Simulation summary

formula & symmetry & theory & remark & alloy formation enthalpy from the Pm parent compounds Ga6NP3As2 and Ga6NSb3As2 [meV per atom] \\
\hline
monoclinic Ga6NSb2PAs2 & Pm & r²SCAN & doubtful: the cell and its end members may not have kept one structure & 33.43 \\
monoclinic Ga6NSbP2As2 & Pm & r²SCAN & doubtful: the cell and its end members may not have kept one structure & 22.93 \\